{"compound": "orthorhombic Ir4AgCu", "space_group": "Amm2", "system": "+2.4% uniaxial strain along [010]", "method": "LDA", "N(E) within ~0.2 eV of E_F [states/eV per atom]": 1.305}
{"compound": "orthorhombic CoNi4Cu3", "space_group": "Cmm2", "method": "GGA-PBEsol", "N(E) within ~0.2 eV of E_F [states/eV per atom]": 1.167, "spin polarisation near the Fermi level [%]": -66.34, "highest spin moment of any atom [μB]": 1.627}
{"compound": "Ba2HfBiO6", "space_group": "P-1", "method": "GGA-PBEsol", "atomic volume [Å3/atom]": 15.3}
{"compound": "trigonal ordered Mg0.5Zn0.5O", "space_group": "P3m1", "method": "r²SCAN", "unit-cell parameter a [Å]": 3.262, "c-axis length [Å]": 5.130, "crystal density [g/cm³]": 4.273, "mean distance to the closest neighbouring atom [Å]": 1.972, "shortest Mg–neighbor distance in the first coordination shell [Å]": 1.962, "longest center-to-vertex distance in the Mg coordination polyhedron [Å]": 1.980}